* aluminum-doped 4H-SiC with a doping concentration of 10^17.8 cm⁻³, annealed at 1200 °C after growth at 1200 °C, an anion share of 1 and a hydrogen pressure of 10^−1 bar: r²SCAN (remark: hydrogen from H2 or its compound with the anion, whichever gives it the lower chemical potential; an upper limit) compensating charge density (log10 of the value in cm⁻³) 12